Calculated properties

crystal & space group & case & functional & remark & result \\
\hline
ferroelectric LiNbO3 & R3c & Cu on Nb's site & r²SCAN with HSE06 band edges & a further charge may be stable; this method missed its lab check & maximum stable charge state 3 e; minimum stable charge state -4 e \\
Mg at the Σ5 (001) twist grain boundary in fcc Ir & - & 1 solute atom per 0.74 nm² & GGA-PBEsol & the same calculation in r2SCAN missed its lab check & minimum segregation energy over all sites, relative to a substitutional site in bulk Ir (negative if bound) -0.55 eV \\